Simulation summary

A Zn-for-Hf substitution (ZnHf) in ZrHfO4 (Pc, no. 7) (spin magnetic moments of 1 and 0 μB in charge states -1 and -2, respectively) was studied in DD-r2SCAN (remark: one charge is never the lowest (negative U)), where its mass-weighted displacement ΔQ between charge states -1 and -2 equals 3.12 amu^½ Å and its ΔR_max between charge states -1 and -2 equals 0.22 Å.
Within DD-r2SCAN, C on O's site next to interstitial H in bixbyite In2O3 (Ia-3) (net spin 1 μB at charge +2 and 0 μB at charge +1) (remark: it has rearranged away from the named sites; one charge is never the lowest (negative U)) is found to have a mass-weighted displacement ΔQ between charge states +2 and +1 of 2.78 amu^½ Å and a ΔR_max between charge states +2 and +1 of 0.20 Å.
Within DD-r2SCAN, Ge on Ga's site next to a vacancy of Ga in wurtzite GaN (P63mc) (net spin 1 μB at charge -1 and 0 μB at charge -2) is found to have a mass-weighted displacement ΔQ between charge states -1 and -2 of 1.63 amu^½ Å and a ΔR_max between charge states -1 and -2 of 0.10 Å.
A Mg–vacancy defect pair (MgAl–VAl) in 2H-AlN (spin magnetic moments of 2 and 3 μB in charge states 0 and -1, respectively) was studied in HISS (remark: the spin is unsure; may be a broken-symmetry spin state), where its mass-weighted displacement ΔQ between charge states 0 and -1 equals 1.26 amu^½ Å and its ΔR_max between charge states 0 and -1 equals 0.14 Å.
Within HSE06, a Ca–F defect pair (Ca_Hf–F_i) in baddeleyite-type HfO2 (spin magnetic moments of 0 and 1 μB in charge states -1 and -2, respectively) (remark: the same atoms are lower as another defect; it has rearranged away from the named sites; one charge is never the lowest (negative U)) is found to have a mass-weighted displacement ΔQ between charge states -1 and -2 of 4.18 amu^½ Å and a ΔR_max between charge states -1 and -2 of 0.52 Å.
Within DD-r2SCAN, a B–P defect pair (BSi–PSi) in α-quartz SiO2 (total magnetic moment 1 μB for q = -1 and 0 μB for q = -2, metastable configuration at q = -2) (remark: one charge is never the lowest (negative U); the pair isn't bound at some charges) is found to have a mass-weighted displacement ΔQ between charge states -1 and -2 of 4.48 amu^½ Å and a ΔR_max between charge states -1 and -2 of 0.61 Å.
Within r2SCAN, C on Si's site next to F on C's site in 4H-SiC (P63mc) (on the hexagonal site of Si and the quasi-cubic site of C, net spin 0 μB at charge +1 and 1 μB at charge 0) (remark: may be a broken-symmetry spin state) is found to have a mass-weighted displacement ΔQ between charge states +1 and 0 of 4.77 amu^½ Å and a ΔR_max between charge states +1 and 0 of 0.77 Å.
Within HISS, a divacancy (V2) (VC–VC) in cubic diamond (C) (spin magnetic moments of 2 and 1 μB in charge states 0 and -1, respectively) (remark: the spin is unsure; may be a broken-symmetry spin state) is found to have a mass-weighted displacement ΔQ between charge states 0 and -1 of 0.37 amu^½ Å and a ΔR_max between charge states 0 and -1 of 0.06 Å.
Within DD-r2SCAN, a Ga–vacancy defect pair (GaAl–VO) in α-Al2O3 (spin magnetic moments of 1 and 0 μB in charge states -1 and -2, respectively) is found to have a mass-weighted displacement ΔQ between charge states -1 and -2 of 3.54 amu^½ Å and a ΔR_max between charge states -1 and -2 of 0.37 Å.